| Compound | Symmetry | Case | Functional | Result |
|---|---|---|---|---|
| CdHgBeZnS4 | Cm | - | r²SCAN | ρ 5.086 g/cc; mean nearest-neighbour (NN) spacing 2.303 Å; a-axis length 6.685 Å; cell parameter along the b axis 11.58 Å; c lattice constant 13.05 Å; interaxial angle β in the conventional cell 90.10 deg |
| Hg3S2Te | P3m1 | Zn(Hg) center (next to 3 S and 1 Te), 1 of 12 replaced | HSE | theoretical energy separation between the highest filled and lowest empty states 0.000 eV |